Computed values

According to HSE06 ΔSCF on r2SCAN+rVV10 geometries, a surface Ti atom (bonded to 5 O, and to N of the adsorbate; 1.5 Å below the adsorbate-free surface's top heavy atom) beside intact adsorbed SiMe2(NMe2)2 on OH-terminated anatase TiO₂(001) (4.7 terminal OH nm⁻²) (surface concentration Γ = 0.78 nm⁻²) (remark: its lab check passed, but had no case like this; the real surface's full reconstruction is left out; its calibration, in a metal, may not carry over; at best metastable, as a reacted form is lower; less sure, as electrons probably drifted into a level that the hole pulls down; less sure for a transition metal in a compound) has a core-level Ti 2p3/2 binding energy (from the vacuum level of the adsorbate-free surface, calibrated to one measured line) of 463.59 eV.
At the PBEsol ΔSCF on r2SCAN+rVV10 geometries level, a surface Ti atom (bonded to 5 N, and to Cl of the adsorbate; level with the adsorbate-free surface's top heavy atom; one of 3 alike) beside intact adsorbed WOCl4 on bare TiN(100) (coverage 0.86 per nm²) (remark: its lab check passed, but had no case like this; its calibration, in a metal, may not carry over) shows a core-level Ti 2p3/2 binding energy (from the Fermi level, calibrated to one measured line) of 455.00 eV.